DFT results

DFT (r2SCAN) run on baddeleyite-type HfO₂, defect pair of an oxygen vacancy and hafnium-site tin (V_{O}–Sn_{Hf}), O site type: 3 × Hf at mean 2.08 Å, spin polarization 0 μB at q = +2 and 1 μB at q = +1, metastable minimum used for q = +1 (remark: one charge is never the lowest (negative U); the host also self-traps holes; such values missed their lab check) finished: emission width at 0 K (hole capture at charge +1) = 0.53 eV
DFT (r2SCAN) run on 4H-SiC (P63mc), Rh on Si's site, on the hexagonal site of Si, net spin 0 μB at charge +1 and 1 μB at charge 0 (remark: such values missed their lab check) finished: emission width at 0 K (electron capture at charge +1) = 0.36 eV, emission width at 0 K (hole capture at charge 0) = 0.35 eV
DFT (r2SCAN) run on hexagonal La₂O₃ (P3̄m1), lanthanum-site manganese (Mn_{La}), μ_tot(q = +2) = 2 μB, μ_tot(q = +1) = 3 μB (remark: one charge is never the lowest (negative U); such values missed their lab check) finished: emission width at 0 K (electron capture at charge +2) = 0.53 eV
DD-r2SCAN run on monoclinic ZrO₂, zirconium-site tungsten (W_{Zr}), μ_tot(q = +2) = 0 μB, μ_tot(q = +1) = 1 μB (remark: such values missed their lab check) finished: emission width at 0 K (electron capture at charge +2) = 0.58 eV
DFT (r2SCAN) run on α-quartz SiO₂ (P3₂21), defect pair of interstitial hydrogen and silicon-site gallium (Hᵢ–Ga_{Si}), M_tot = 1 μ_B at q = -1, M_tot = 0 μ_B at q = -2, metastable state at q = -2 (remark: it has rearranged away from the named sites; one charge is never the lowest (negative U); the pair isn't bound at some charges; such values missed their lab check) finished: emission width at 0 K (hole capture at charge -2) = 0.61 eV
hybrid DFT (HSE06) run on diamond cubic Si (Fd-3m), interstitial Sc, net spin 2 μB at charge +1 and 3 μB at charge 0 (remark: the spin is unsure; such values missed their lab check) finished: emission width at 0 K (electron capture at charge +1) = 0.08 eV, emission width at 0 K (hole capture at charge 0) = 0.10 eV
HISS run on beta-Si₃N₄ (P6₃/m), defect pair of interstitial hydrogen and silicon-site carbon (Hᵢ–C_{Si}), M_tot = 1 μ_B at q = -2, M_tot = 0 μ_B at q = -3, metastable state at q = -3 (remark: it has rearranged away from the named sites; one charge is never the lowest (negative U); such values missed their lab check) finished: emission width at 0 K (hole capture at charge -3) = 0.83 eV
DFT (r2SCAN) run on bixbyite In2O3 (Ia-3), interstitial O, net spin 1 μB at charge -1 and 0 μB at charge -2 (remark: one charge is never the lowest (negative U); the host also self-traps holes; such values missed their lab check) finished: emission width at 0 K (hole capture at charge -2) = 0.35 eV
DFT (r2SCAN) run on α-Al₂O₃, aluminum-site rhodium (Rh_{Al}), μ_tot(q = +1) = 1 μB, μ_tot(q = 0) = 0 μB (remark: such values missed their lab check) finished: emission width at 0 K (electron capture at charge +1) = 0.69 eV
hybrid DFT (HSE06) run on Ga1 N1, gallium-site osmium (Os_{Ga}), μ_tot(q = +3) = 2 μB, μ_tot(q = +2) = 1 μB (remark: such values missed their lab check) finished: emission width at 0 K (electron capture at charge +3) = 0.37 eV
DD-r2SCAN run on zinc-blende SiGe, silicon-site nickel (Ni_{Si}), ordered alloy, total magnetic moment 1 μB for q = +1 and 2 μB for q = 0 (remark: the same atoms are lower as another defect; the spin is unsure; such values missed their lab check) finished: emission width at 0 K (electron capture at charge +1) = 0.07 eV
DD-r2SCAN run on β-Ga₂O₃ (C2/m), gallium-site manganese (Mn_{Ga}), Ga site type: 6 × O at mean 2.00 Å, spin polarization 4 μB at q = 0 and 5 μB at q = -1 (remark: the host also self-traps holes; such values missed their lab check) finished: emission width at 0 K (hole capture at charge -1) = 0.61 eV